[r²SCAN] Np2Zr3Si4 (P63/mcm): ΔEf = -0.7 eV/atom
[GGA-PBE] orthorhombic C3SnV5 (Pmn21, orthorhombic): ΔEf = -0.4 eV/atom
[GGA-PBE] Y5Mn2O12 (C2/m): ΔEf = -2.9 eV/atom
[r2SCAN+rVV10] Cs2Hg6S7 (P42nm): ΔEf = -0.5 eV/atom